First-principles data

crystal  symmetry  case  theory  remark  result
4H-carborundum  -  N-Mg pair (N$_{\mathrm{C}}$–Mg$_{\mathrm{Si}}$), 4H polytype, charge -1, Cs symmetry, local vibrational mode: the 2nd highest of 2, in a phonon gap  DFT (r2SCAN)  -  fraction of the mode's kinetic energy localized on the defect's N atom 0.47; modal KE fraction (nearby C, higher value of 2) 0.08; modal KE fraction (nearby C, lower value of 2) 0.07; fraction of the mode's kinetic energy on a Si atom 1.82 Å from the defect's N atom (largest fraction among 3 such atoms) 0.06; 2nd largest fractional contribution to the mode kinetic energy among the 3 Si neighbours 1.82 Å away from the N of the defect 0.04; squared amplitude of the normalised mass-weighted eigenvector on a Si atom 1.82 Å from the defect N, 3rd largest of 3 such values 0.03
Si (elemental silicon)  -  C-As pair (C$_{\mathrm{i}}$–As$_{\mathrm{Si}}$), charge +1, C1 symmetry, local vibrational mode: the 2nd highest of 2, mainly a stretch of Si-C  DFT (r2SCAN)  -  fraction of the mode's kinetic energy localized on the defect's C atom 0.74; kinetic energy distribution (KED) fraction for one silicon atom 1.74 Å from the defect's carbon 0.22; kinetic energy distribution (KED) fraction for one silicon atom 1.82 Å from the defect's carbon 0.03; angular deviation from ⟨100⟩ of the motion of the carbon atom in the defect 24 deg
bixbyite In2O3  Ia-3  interstitial H next to interstitial O, charge -1, C3 symmetry, local vibrational mode: the 4th highest of 5, mostly of atoms other than the defect's H and O  DFT (r2SCAN)  -  normalised kinetic energy distribution (KED) weight in the mode for a neighbouring O atom 2.42 Å away from the defect's O 0.30; mode localization by kinetic energy fraction on the more strongly participating of 2 O neighbors 2.43 Å from the defect's O 0.27; fraction of the mode's kinetic energy on an O atom 2.43 Å from the defect O (smaller fraction of 2 such atoms) 0.26
β-Si3N4  P63/m  C on Si's site next to C on Si's site, charge -4, C1 but nearly Cs symmetry, local vibrational mode: the 4th highest of 5 found about its light atoms, mostly of atoms other than the defect's C and C, in a phonon gap  DFT (r2SCAN)  the structure may be metastable in r2SCAN; further local modes may be missing  squared amplitude of the normalised mass-weighted eigenvector on a nearby Si atom (highest value among 3 such atoms) 0.25; squared amplitude of the normalised mass-weighted eigenvector on one N atom at a distance of 1.19 Å from the defect C 0.23; KE(N)/KE(mode) for N at 1.43 Å from defect C (higher ratio of 2 such atoms) 0.07; fraction of the mode's kinetic energy on an N atom 1.43 Å from the defect's C (smaller fraction of 2 such atoms) 0.07; mode kinetic energy fraction on the defect C closest to C 0.07; kinetic energy distribution (KED) fraction of the mode for the defect C nearest N 0.02
monoclinic HfO2  P21/c  C on O's site next to interstitial H, charge -1, at a 4-fold site of O, C1 symmetry, local vibrational mode: the 2nd highest of 2, a bend or wag of H across its bond to C  DFT (r2SCAN)  -  fraction of the mode's kinetic energy localized on the defect's H atom 0.97
alpha-quartz silicon(IV) oxide  -  B on the Si site (B$_{\mathrm{Si}}$), charge -1, C2 symmetry, local vibrational mode: the highest of 2, in a phonon gap  DFT (r2SCAN)  may lie within the host's longitudinal optical band  fraction of the mode's kinetic energy localized on the defect's B atom 0.66; modal KE fraction (nearby Si, higher value of 2) 0.08; modal KE fraction (nearby Si, lower value of 2) 0.07; polar angle θ of the displacement relative to c (defect B) 57 deg
α-Al2O3  R-3c  interstitial O, charge 0, C2 symmetry, local vibrational mode: the only one, mainly a stretch of O-O  DFT (r2SCAN)  -  normalised kinetic energy distribution (KED) weight in the mode for a neighbouring O atom 1.46 Å away from the defect's O 0.48; fraction of the mode's kinetic energy localized on the defect's O atom 0.48; polar angle θ of the displacement relative to c (defect O) 49 deg
wurtzite GaN  P63mc  Li on Ga's site next to interstitial H, charge -1, C3v symmetry, local vibrational mode: the 4th highest of 6, mostly of atoms other than the defect's H and Li, in a phonon gap  DFT (r2SCAN)  -  squared amplitude of the normalised mass-weighted eigenvector on one N atom at a distance of 1.01 Å from the defect H 0.47; highest single-atom kinetic energy fraction of the mode among 3 N neighbors at 1.92 Å from the defect Li atom 0.09; mode kinetic energy fraction on N at 1.92 Å from the defect Li atom (2nd highest value among 3 such neighbors) 0.08; KE(N)/KE(mode) for N at 1.92 Å from defect Li (3rd highest ratio of 3 such atoms) 0.08; fraction of the mode's kinetic energy localized on the defect's Li atom 0.07; fraction of the mode's kinetic energy localized on the defect's H atom 0.03
monoclinic zirconium(IV) oxide  P2$_{1}$/c  H-C pair (H$_{\mathrm{i}}$–C$_{\mathrm{O}}$), charge -1, at a 4-fold site of O, C1 symmetry, local vibrational mode: the 2nd highest of 2, a bend or wag of H across its bond to C  DFT (r2SCAN)  the structure may be metastable in r2SCAN  fraction of the mode's kinetic energy localized on the defect's H atom 0.97
HfZrO4  Pc  C on O's site next to N on O's site, polar orthorhombic phase, Hf and Zr in alternate (001) planes, charge +1, at a 4-fold site of O, C1 symmetry, local vibrational mode: the only one, mainly a stretch of N-C  DFT (r2SCAN)  -  fraction of the mode's kinetic energy localized on the defect's C atom 0.54; fraction of the mode's kinetic energy localized on the defect's N atom 0.46
InGaZnO$_{4}$ (indium gallium zinc oxide)  P2/m  N-Al pair (N$_{\mathrm{O}}$–Al$_{\mathrm{Ga}}$), Ga and Zn ordered in rows, charge +2, C1 but nearly Cs symmetry, local vibrational mode: the 4th highest of 4 found about its light atoms, mainly a stretch of Al-N  DFT (r2SCAN)  the defect has a further local mode, which wasn't calculated; may lie within the host's longitudinal optical band  KE(O)/KE(mode) for O at 1.76 Å from defect Al (higher ratio of 2 such atoms) 0.30; fraction of the mode's kinetic energy on an O atom 1.76 Å from the defect's Al (smaller fraction of 2 such atoms) 0.29; fraction of the mode's kinetic energy localized on the defect's N atom 0.18; squared amplitude of the normalised mass-weighted eigenvector on one O atom at a distance of 1.82 Å from the defect Al 0.13
beta-Ga2O3  C2/m  Hf on Ga's site next to interstitial H, charge 0, at a 6-fold site of Ga, Cs symmetry, local vibrational mode: the 2nd highest of 3  DFT (r2SCAN)  -  fraction of the mode's kinetic energy localized on the defect's H atom 0.93; squared amplitude of the normalised mass-weighted eigenvector on one O atom at a distance of 2.26 Å from the defect H 0.05
ZnO (zinc monoxide)  -  H-Na pair (H$_{\mathrm{i}}$–Na$_{\mathrm{Zn}}$), charge 0, Cs symmetry, local vibrational mode: the 2nd highest of 4, a bend or wag of H across its bond to O  DFT (r2SCAN)  -  fraction of the mode's kinetic energy localized on the defect's H atom 0.96; polar angle θ of the displacement relative to c (defect H) 17 deg
MgO  Fm-3m  B on Mg's site next to a vacancy of O, charge +3, Cs symmetry, local vibrational mode: the highest of 4, mainly a stretch of O-B  DFT (r2SCAN)  -  fraction of the mode's kinetic energy localized on the defect's B atom 0.74; squared amplitude of the normalised mass-weighted eigenvector on one O atom at a distance of 1.40 Å from the defect B 0.15; KE(O)/KE(mode) for O at 1.41 Å from defect B (higher ratio of 2 such atoms) 0.04; fraction of the mode's kinetic energy on an O atom 1.41 Å from the defect's B (smaller fraction of 2 such atoms) 0.04; angular deviation from ⟨111⟩ of the motion of the boron atom in the defect 24 deg
GaAs (gallium monoarsenide)  -  Be on the Ga site (Be$_{\mathrm{Ga}}$), charge -1, Td symmetry, local vibrational mode: the only one, 3-fold degenerate  DFT (r2SCAN)  -  fraction of the mode's kinetic energy localized on the defect's Be atom 0.93